low-density amorphous InGaZnO4 (5.53 g/cm³), Zn atom (bonded to 4 O at 1.88 to 2.05 Å), quenched, defect-free, sample ID 8 | r2SCAN with semicore states (remark: such values missed their lab check; a learned potential made the glass) | ⁶⁷Zn quadrupolar coupling constant C_Q 23.9 MHz
amorphous oxide with a metal composition of In:Ga:Zn = 1:1:2, Zn atom (bonded to 4 O at 1.90 to 2.22 Å), quenched, defect-free, sample ID 1 | r2SCAN meta-GGA (remark: such values missed their lab check; a learned potential made the glass; the sign means little, as η is near 1) | ⁶⁷Zn quadrupolar coupling constant C_Q 29.1 MHz | quadrupole asymmetry parameter η 0.93
amorphous oxide with a metal composition of In:Ga:Zn = 1:3:2, Zn atom (bonded to 4 O; 2.73 Å from the defect) at interstitial H (charge -1; as a hydroxyl; nearest metals Ga at 2.4 Å, Zn at 2.5 Å, Zn at 2.5 Å, Zn at 2.7 Å and Ga at 2.7 Å) | LAK on r2SCAN geometries (remark: such values missed their lab check; a learned potential made the glass; metals trap two of the electrons, and in HSE06 such forms are almost never as stable as charge +1; includes a lasting rearrangement of the glass) | ⁶⁷Zn quadrupolar coupling constant C_Q -33.6 MHz
amorphous oxide with a metal composition of In:Ga:Zn = 1:3:6, Zn atom (bonded to 4 O at 1.95 to 2.01 Å), quenched, defect-free, sample ID 1 | r2SCAN with semicore states (remark: such values missed their lab check; a learned potential made the glass) | ⁶⁷Zn quadrupolar coupling constant C_Q 15.6 MHz
a-In-Zn-O (cation ratio In:Zn = 1:3), Zn atom (bonded to 4 O; 2.87 Å from the defect) at interstitial H (charge -1; as H on metal; nearest metals Zn at 1.7 Å, Zn at 1.8 Å, In at 2.7 Å, Zn at 2.7 Å and Zn at 2.9 Å) | r2SCAN meta-GGA (remark: such values missed their lab check; a learned potential made the glass; usually not the lowest form at this charge; the sign means little, as η is near 1) | ⁶⁷Zn quadrupolar coupling constant C_Q -15.6 MHz | quadrupole asymmetry parameter η 0.96
amorphous Ga-Zn oxide (Ga:Zn = 1:5), Zn atom (bonded to 4 O; to 3 O without the defect; 3.25 Å from the defect) at an O vacancy (charge +2; the missing O was bonded to 4 Zn; nearest metals Zn at 1.9 Å, Zn at 2.4 Å, Zn at 2.7 Å, Zn at 2.8 Å and Ga at 3.1 Å) | HSE06 on r2SCAN geometries (remark: such values missed their lab check; a learned potential made the glass; includes a lasting rearrangement of the glass) | ⁶⁷Zn quadrupolar coupling constant C_Q 19.3 MHz
a-In-Zn-O (cation ratio In:Zn = 1:5), Zn atom (bonded to 4 O at 1.91 to 1.98 Å) (the higher in coupling of 2 such), quenched, defect-free, sample ID 2 | HSE06 on r2SCAN geometries (remark: such values missed their lab check; a learned potential made the glass) | ⁶⁷Zn quadrupolar coupling constant C_Q 26.7 MHz
a-In-Zn-O (cation ratio In:Zn = 1:1), Zn atom (neighbours O at 1.96, 1.97 and 1.98 Å; H at 1.76 Å; nearest metal Zn at 2.76 Å; 1.76 Å from the defect) at an O vacancy holding one H (charge +1; as H on metal; the missing O was bonded to 1 In and 3 Zn; nearest metals Zn at 1.7 Å, In at 2.2 Å, Zn at 2.4 Å, Zn at 2.5 Å and In at 3.3 Å) | HSE06 on r2SCAN geometries (remark: such values missed their lab check; a learned potential made the glass) | ⁶⁷Zn quadrupolar coupling constant C_Q 10.7 MHz | quadrupole asymmetry parameter η 0.68
amorphous oxide with a metal composition of In:Ga:Zn = 4:2:3, Zn atom (bonded to 3 O and 1 H; to 4 O without the defect; 1.82 Å from the defect) at an O vacancy holding one H (charge +1; as H on metal; the missing O was bonded to 2 In and 2 Zn; nearest metals Zn at 1.8 Å, Zn at 1.9 Å, In at 2.0 Å, In at 2.6 Å and In at 3.7 Å) | HSE06 on r2SCAN geometries (remark: such values missed their lab check; a learned potential made the glass) | ⁶⁷Zn quadrupolar coupling constant C_Q 21.7 MHz
amorphous oxide with a metal composition of In:Ga:Zn = 1:1:4, Zn atom (bonded to 4 O at 1.88 to 2.08 Å) (the 3rd highest in coupling of 3 such), quenched, defect-free, sample ID 2 | HSE06 on r2SCAN geometries (remark: such values missed their lab check; a learned potential made the glass) | ⁶⁷Zn quadrupolar coupling constant C_Q -24.4 MHz
amorphous oxide with a metal composition of In:Ga:Zn = 3:1:2, Zn atom (bonded to 4 O; 2.58 Å from the defect) at interstitial H (charge -1; as a hydroxyl; nearest metals Zn at 2.4 Å, Zn at 2.4 Å, Zn at 2.6 Å, In at 2.6 Å and In at 2.7 Å) | LAK on r2SCAN geometries (remark: such values missed their lab check; a learned potential made the glass; it may ionize in a larger cell; metals trap two of the electrons, and in HSE06 such forms are almost never as stable as charge +1) | ⁶⁷Zn quadrupolar coupling constant C_Q 17.1 MHz